{"formula": "FePdSb₄", "sg": "No. 14", "case": "(001) facet, 12.8 Å film", "xc": "DFT-PBEsol", "γ_surf [J/m2]": 0.51}